[HSEsol] ordered Sc0.5Al0.5N(110) surface (P4/mmm), 4.3 Å thick film: E_vac − E_CBM = 2.19 eV
[DFT-LDA] TaNb2C3 (Immm), Bi(Ta), biaxial ε∥ = +2% in (001) ({110} in cubic indices), 1/5 substitution: substitution energy = 7.06 eV
[r2SCAN meta-GGA] SrPd2Ge2 (Fmmm): D(E) averaged from about 0.4 eV below to about 0.4 eV above EF = 0.508 states/eV per atom
[DFT (PBE)] Nb3AlC2 (P6_3/mmc), Ga(Al), x_Ga = 25%: lattice parameter along the a axis = 3.125 Å, c = 19.14 Å, mean dopant-site bond length (CN = 12) = 2.990 Å, relative change in volume per atom = -0.088 %
[DFT (PBEsol)] ordered In0.5Ga0.5P0.5Sb0.5(11-20) surface (R3m), 6.3 Å thick film: E_vac − E_CBM = 4.82 eV
[PET-OMat-S (machine-learned potential)] NaLi6Sc (R-3m): formation energy per atom = 0.14 eV atom⁻¹
[PBE+D3] Rb2SnF6 (P-3m1), Ba(Rb), 1 of 6 replaced: calculated maximum bandgap in the neighbourhood of the Fermi energy = 4.280 eV, calculated HOMO-LUMO gap = 0.000 eV
[DFT (PBEsol)] CoCuAl (I4mm), (110) surface, 10.0 Å film: E_vac − EF = 4.81 eV
[DFT-LDA] FeCoSeTe (Pmm2): D(E) averaged from about 0.2 eV below to about 0.2 eV above EF = 0.549 states/eV per atom, average Fermi velocity = 3.223 10⁵ m/s
[DFT (PBE)] alpha-Ta(110) surface, 7.0 Å thick film: D(E) averaged from about 0.2 eV below to about 0.2 eV above EF = 1.362 states/eV per atom
[DFT (PBEsol)] CoPtSi4 (P4/mmm): lattice parameter along the a axis = 3.815 Å, c = 5.798 Å
[DFT-LDA] ordered HfS0.5SeTe0.5 (Pm): D(E) averaged from about 0.2 eV below to about 0.2 eV above EF = 0.103 states/eV per atom